Computed values

H2O* + O* → 2 OH* reaction on iridium (111) predosed to 9.7 O per nm², 1.03 nm² cell; RPBE//rev-vdW-DF2 (remark: not checked against measurements; the layer rearranges into a higher form than its reference, and a lower one may exist; the search may have missed a lower arrangement of the layer); reaction energy for separately adsorbed reactants and products -0.05 eV
adsorbed CH2CC → adsorbed CHCC + adsorbed H on θ-CuAl2(101) with Al/Cu termination; optB88-vdW//rev-vdW-DF2 (remark: not checked against measurements; the surface itself rearranges); reaction energy for separately adsorbed reactants and products 0.38 eV
reaction Rh(C2H4)2(Cp)* → Rh(cyclo[CCHCHCHCH])(C2H4)2* + H* on Rh(100); RPBE//rev-vdW-DF2 (remark: this method puts whole depositions too far uphill; an adsorbate's ring lies on the surface, and has nearly left its metal); reaction energy for separately adsorbed reactants and products -0.64 eV
surface decomposition of SiIOH* to SiOH* + I* on the Si termination of Mo5Si3(110); RPBE//rev-vdW-DF2 (remark: not checked against measurements); reaction energy for separately adsorbed reactants and products -0.52 eV